DFT results

Task: estimate the r2SCAN0 result for Ba31YO31N (#12).
Answer: density 6.04 g/cm³ and energy above competing phases 23 meV/atom

Q: What does DFT (r2SCAN) give for GaIrO4 (Cmmm)?
A: The density is 8.69 g/cm³, the energy above competing phases is 20 meV/atom, the cohesive energy is 4.88 eV/atom and the states at Fermi level is 0.02 per eV per atom.

Task: estimate the DFT (r2SCAN) result for WPt3 (#8).
Answer: density 20.97 g/cm³, energy above competing phases 22 meV/atom, cohesive energy 6.54 eV/atom and states at Fermi level 0.58 per eV per atom

Task: estimate the DFT (r2SCAN) result for Ba2ZnN2 (#139).
Answer: density 5.43 g/cm³, energy above competing phases -55 meV/atom and cohesive energy 3.64 eV/atom

Task: estimate the r2SCAN+rVV10 result for Nb3V2Ge3C (#193).
Answer: density 7.96 g/cm³, energy above competing phases -33 meV/atom, cohesive energy 6.19 eV/atom and states at Fermi level 0.53 per eV per atom

Task: estimate the DFT (r2SCAN) result for CuMgBeAlS4 (#7).
Answer: density 2.86 g/cm³, energy above competing phases 29 meV/atom and cohesive energy 4.28 eV/atom

Task: estimate the DFT (r2SCAN) result for TlIn5Hf2(BO3)8 (#148).
Answer: density 5.89 g/cm³, energy above competing phases 25 meV/atom and cohesive energy 6.11 eV/atom

Q: What does DFT (r2SCAN) give for SrCe2O4 (#9)?
A: The density is 6.85 g/cm³, the energy above competing phases is 72 meV/atom and the cohesive energy is 6.40 eV/atom.

Q: What does DFT (r2SCAN) give for Bi3RuNb12O36 (#6)?
A: The density is 6.10 g/cm³, the energy above competing phases is 61 meV/atom and the cohesive energy is 6.24 eV/atom.

Task: estimate the r2SCAN+U+rVV10 result for SrV2F12 (#15).
Answer: density 3.56 g/cm³ and energy above competing phases 14 meV/atom

Task: estimate the DFT (r2SCAN) result for Sr2CeZrO6 (#146).
Answer: density 5.26 g/cm³, energy above competing phases 62 meV/atom and cohesive energy 6.49 eV/atom

Task: estimate the DFT (r2SCAN) result for Ta7B2C6 (#71).
Answer: density 14.18 g/cm³, energy above competing phases 283 meV/atom, cohesive energy 8.01 eV/atom and states at Fermi level 0.28 per eV per atom

Task: estimate the DFT-PBEsol result for La3BC2N (Cmcm).
Answer: density 6.43 g/cm³, energy above competing phases 12 meV/atom and states at Fermi level 0.32 per eV per atom

Q: What does DFT (r2SCAN) give for Ag2CuAsS4 (#82)?
A: The density is 4.77 g/cm³, the energy above competing phases is 13 meV/atom and the cohesive energy is 3.23 eV/atom.

Q: What does DFT (r2SCAN) give for Ca3GaO (#221)?
A: The density is 3.15 g/cm³, the energy above competing phases is 14 meV/atom, the cohesive energy is 3.90 eV/atom and the states at Fermi level is 0.31 per eV per atom.

Q: What does DFT (r2SCAN) give for GaReO5 (#19)?
A: The density is 4.82 g/cm³, the energy above competing phases is 99 meV/atom and the cohesive energy is 5.24 eV/atom.

Task: estimate the DFT (r2SCAN) result for BaNbCN (#129).
Answer: density 5.84 g/cm³, energy above competing phases 284 meV/atom, cohesive energy 5.80 eV/atom and states at Fermi level 0.13 per eV per atom

Task: estimate the DFT (r2SCAN) result for Ga2Ti49O25 (#156).
Answer: density 5.15 g/cm³, energy above competing phases 46 meV/atom, cohesive energy 5.96 eV/atom and states at Fermi level 0.31 per eV per atom

Task: estimate the DFT (r2SCAN) result for Sc2CoSi2 (C2/m).
Answer: density 4.24 g/cm³, energy above competing phases 2 meV/atom, cohesive energy 5.24 eV/atom and states at Fermi level 0.45 per eV per atom

Q: What does DFT (r2SCAN) give for CsKNaBP2 (#129)?
A: The density is 2.42 g/cm³, the energy above competing phases is 32 meV/atom and the cohesive energy is 3.11 eV/atom.

Q: What does DFT (LDA) give for ThSb3N (#11)?
A: The density is 8.17 g/cm³, the energy above competing phases is 39 meV/atom and the states at Fermi level is 0.20 per eV per atom.

Q: What does r2SCAN+rVV10 give for Li4CdIn4Se5S4 (#2)?
A: The density is 4.22 g/cm³ and the cohesive energy is 3.44 eV/atom.

Q: What does r2SCAN+rVV10 give for CsPt4Ga3 (#123)?
A: The density is 10.95 g/cm³, the energy above competing phases is 88 meV/atom, the cohesive energy is 4.77 eV/atom and the states at Fermi level is 0.21 per eV per atom.

Task: estimate the DFT (r2SCAN) result for TiSi2N4 (#166).
Answer: density 3.63 g/cm³ and cohesive energy 6.04 eV/atom

Task: estimate the DFT (r2SCAN) result for NaCa14B5N15 (#75).
Answer: density 2.78 g/cm³, energy above competing phases 13 meV/atom, cohesive energy 5.01 eV/atom and states at Fermi level 0.12 per eV per atom

Q: What does DFT (r2SCAN) give for MgZn2-type ZrTc2?
A: The density is 9.34 g/cm³, the energy above competing phases is -47 meV/atom, the cohesive energy is 6.42 eV/atom and the states at Fermi level is 0.90 per eV per atom.

Q: What does DFT (r2SCAN) give for Y2WC2Se2 (I4/mmm)?
A: The density is 7.14 g/cm³, the energy above competing phases is 347 meV/atom, the cohesive energy is 6.11 eV/atom and the states at Fermi level is 0.33 per eV per atom.

Task: estimate the DFT (r2SCAN) result for ScHf7N10 (#6).
Answer: density 10.38 g/cm³, cohesive energy 7.29 eV/atom and states at Fermi level 0.072 per eV per atom

Task: estimate the DFT (r2SCAN) result for Zr6AgAu2 (#69).
Answer: density 9.14 g/cm³, energy above competing phases 7 meV/atom, cohesive energy 5.21 eV/atom and states at Fermi level 0.44 per eV per atom

Q: What does r2SCAN+rVV10 give for V2W8Mo2O35 (P1)?
A: The density is 6.26 g/cm³, the energy above competing phases is 22 meV/atom and the cohesive energy is 6.31 eV/atom.

Experiment gives Bi2O2(TeO3) (Aem2) a density of 7.78 g/cm³ (smirnite, specific gravity).
Task: estimate the r2SCAN+rVV10 result for Bi2O2(TeO3) (#39).
Answer: density 7.97 g/cm³, energy above competing phases -14 meV/atom and cohesive energy 4.06 eV/atom

Task: estimate the DFT (r2SCAN) result for Ti2Si3S (#63).
Answer: density 4.03 g/cm³, energy above competing phases 32 meV/atom, cohesive energy 5.18 eV/atom and states at Fermi level 0.20 per eV per atom